DFT results

Compound	Case	Functional	Remark	Defect correlation energy U_eff [eV]
nitrogen substituting for oxygen in amorphous indium zinc oxide with In:Zn = 1:5	O site originally coordinated by four Zn atoms at 1.94, 1.96, 1.96 and 2.03 Å	HISS	a learned potential made the glass; not checked against measurements, and a related check on crystals missed; a single hole may be bound too weakly; one site in one model	-0.07